Al2BiLaO6 in I-42m by DFT-PBEsol => D_calc 7.702 g/cm³, mean NN distance 2.016 Å, lattice constant a 5.311 Å, lattice constant c 7.610 Å, average nearest-neighbor distance at the 8-coordinate Bi site 2.554 Å
D03 NiFe3, 12 GPa by DFT-PBEsol => magnetic moment per atom 2.1 μB per atom
cubic SnCsBr3 in Pm-3m, biaxially strained by +1.6% in the (001) plane by DFT-PBEsol (remark: doubtful) => strain energy 3.230 meV per atom
PbAl2SrO6 in P4/mmm by DFT (r2SCAN) => ΔH_f -2.5 eV/atom
TiWSe2Te2 in P-6m2 by PBE+D3(BJ) => N(E) within ~0.2 eV of E_F 0.515 states/eV per atom
Zr2SrBaO6 in Amm2, biaxially strained by +1.5% in the (001) plane by DFT-PBE (remark: doubtful) => harmonic mean of the directional hole effective masses 1.266 m_e
GaSc3YN5 in R3m by DFT (r2SCAN) => softest optical mode frequency at q = 0 (negative if unstable) 84.63 cm^-1, mean high-frequency relative permittivity 9.196, orientationally averaged refractive index in the long-wavelength limit 3.033
Sn4CuFe6 in R-3m, 20 GPa by DFT-PBEsol => atomic volume 13 Å^3/atom
V3MoO8 in C2/m, biaxially strained by -0.75% in the (001) plane by DFT (r2SCAN) => lattice constant a 9.150 Å, unit-cell edge length b 5.725 Å, lattice constant c 4.645 Å, D_calc 5.143 g/cm³, mean NN distance 1.931 Å, smallest first-neighbour distance of vanadium 1.929 Å
Al3As2Sb in I-4m2, -2% biaxial strain in the (001) plane by DFT-PBEsol => calculated smallest direct gap 1.048 eV
Zr5HfN6 in C2/m, uniaxial [001] strain of +1% by DFT-PBE => lattice constant a 5.593 Å, unit-cell edge length b 9.697 Å, lattice constant c 5.661 Å, D_calc 8.249 g/cm³, mean NN distance 2.277 Å, smallest first-neighbour distance of nitrogen 2.264 Å
ZrHfO4 in Pmmn by DFT-PBEsol => ΔH_f -3.6 eV/atom